Calculated properties

Task: estimate the PBEsol result for InFeIr<sub>2</sub>O<sub>7</sub> in Imma (remark: not the ground state).
Answer: density 9.283 g/cm³, mean distance to the nearest neighbour 1.987 Å, lattice constant a 6.911 Å, lattice constant b 6.989 Å, lattice constant c 9.882 Å and mean distance from In to its 8 nearest neighbours 2.333 Å

Task: estimate the PBEsol result for a (101) slab of Nb<sub>5</sub>Ga<sub>3</sub> (~11 Å thick, outermost Nb replaced by Ta).
Answer: work function 4.20 eV

Q: What does HSE06 give for neutral V<sub>Pt</sub> (next to 3 Mo and 9 Pt) in MoPt<sub>5</sub> in P-62m (supercell of 36 atoms, under platinum-rich conditions) (remark: doubtful: it includes the strain energy of another functional's geometry)?
A: The formation energy is 1.62 eV.

Task: estimate the PBEsol result for a neutral Ge-on-Te antisite (site 2 of 3) in Ge4SeTe3 in Cm (32-atom cell).
Answer: mean outward shift of the defect site's first shell of neighbours -0.223 Å and largest shift of a host atom 0.298 Å

Q: What does r²SCAN give for the (100) surface of In3P2As in Pmn21 (8.4 Å film)?
A: The ionization energy is 5.35 eV.

Task: estimate the HSE06 result for the (10-10) surface plane of MgSc<sub>2</sub>SnO<sub>6</sub> in P-3m1 (11.6 Å thick film).
Answer: surface energy 0.70 J/m2

Task: estimate the r²SCAN result for the (101) surface of Y2Pd2Al in P4/mbm (11.7 Å film).
Answer: mean distance to the nearest neighbour 2.727 Å, distance between the film's outermost nuclei 10.87 Å and shortest distance between two atoms 2.496 Å

Q: What does HSE06 give for the (10-11) surface plane of Pd<sub>8</sub>AuSn<sub>6</sub> in R-3 (12.4 Å thick film)?
A: The computed band gap is 0.00 eV.

Q: What does rev-vdW-DF2 give for neutral V<sub>Te</sub> (next to 1 La and 5 Y) in LaY<sub>3</sub>Te<sub>4</sub> in Cmmm (48-atom supercell, elemental reference states) (remark: doubtful: it includes the strain energy of another functional's geometry)?
A: The formation energy is 3.22 eV.

Q: What does r²SCAN give for neutral V<sub>Al</sub> (site 1 of 4) in Ti<sub>3</sub>Al<sub>7</sub> in P-1 (supercell of 30 atoms, under aluminum-rich conditions)?
A: The formation energy is 1.90 eV.

Q: What does r²SCAN give for TaMoAs2 in P-3m1?
A: The formation energy is -0.37 eV/atom.

Q: What does TASK give for Mn<sub>B</sub> in cubic boron arsenide in F-43m (1 out of 27)?
A: The net spin moment of the cell is 4 μB and the largest spin moment on one atom is 3.789 μB.

Q: What does HSE06 give for Ti<sub>Zn</sub> in zinc telluride (ZnTe) in P6<sub>4</sub>22 (1 out of 12) (remark: doubtful: it includes the strain energy of another functional's geometry)?
A: The substitution energy is -0.22 eV.

Task: estimate the r²SCAN result for Cd<sub>Ge</sub> in cristobalite-type germanium dioxide in P4<sub>1</sub>2<sub>1</sub>2 (12.5% Cd doping).
Answer: net spin moment of the cell 2 μB and largest spin moment on one atom 0.414 μB

Q: What does EV93 give for a neutral O vacancy (5-fold site) in Ba2CuZnO4 in P4/mmm (32-atom cell)?
A: The density of states within about 0.4 eV of the Fermi level is 0.111 states/eV per atom.

Q: What does PBEsol give for the (010) surface plane of Nb<sub>3</sub>AsP<sub>2</sub> in Fdd2 (14.3 Å thick film)?
A: The surface energy is 2.26 J/m2.

Q: What does MACE-MPA-0 (machine-learned potential) give for La<sub>4</sub>FeCuCo<sub>2</sub>Ge<sub>8</sub> in Cm?
A: The shear modulus (Hill average) is 43.12 GPa, the Young's modulus (Hill average) is 110.7 GPa, the highest zone-centre vibration of the computed cell is 274.9 cm⁻¹, the energy of mixing from La2FeCoGe4 and La2CuCoGe4 in the Amm2 structure is -8.749 meV/atom, the Poisson's ratio (Hill average) is 0.283 and the longitudinal speed of sound in a polycrystal is 4.456 km/s.

Q: What does PBEsol give for the (001) surface plane of γ-manganese dioxide in C2/m (19.6 Å thick film) (remark: not the ground state)?
A: The largest spin moment on one atom is 2.588 μB.

Q: What does PBEsol give for AlB<sub>3</sub>PAs<sub>3</sub> in Pm?
A: The density of states within about 0.4 eV of the Fermi level is 0.067 states/eV per atom.

Q: What does Stillinger-Weber (force field) give for the (010) surface plane of ordered Cd<sub>0.5</sub>Zn<sub>0.5</sub>S in Pmc2<sub>1</sub> (20.6 Å thick film)?
A: The surface energy is 0.84 J/m2.

Task: estimate the LDA result for Ca substituting for Mo in 2H-MoTe2 in P63/mmc (1 in 8).
Answer: net spin moment of the cell 0.000 μB and largest spin moment on one atom 0.000 μB

Task: estimate the MACE-MPA-0 (machine-learned potential) result for the (100) surface plane of Y<sub>3</sub>Co in Pnma (3.4 Å thick film).
Answer: surface energy 1.00 J/m2

Task: estimate the PET-OMAD-S (machine-learned potential) result for In<sub>Ge</sub> (12-fold site) in V<sub>10</sub>Ge<sub>7</sub> in P-31m (1 out of 14).
Answer: substitution energy 1.79 eV

Q: What does r2SCAN+SOC give for the (10-10) surface plane of ordered Sn<sub>0.25</sub>Si<sub>0.25</sub>Ge<sub>0.5</sub> in P-3m1 (film thickness: 14.3 Å, termination: H)?
A: The computed band gap is 0.38 eV.